In3SnTe7Y3 (space group No. 146)
functional: DFT-r2SCAN
net magnetization: 0.0 Bohr magnetons per atom

RhRuTi6 (space group No. 200)
functional: DFT-r2SCAN
remark: the magnetic order is undecided
net magnetization: 0.1 Bohr magnetons per atom

anti-ReO3-type NNa3
functional: B3LYP
net magnetization: 0.0 Bohr magnetons per atom

Al2LiRu (space group No. 225)
functional: DFT-r2SCAN
net magnetization: 0.0 Bohr magnetons per atom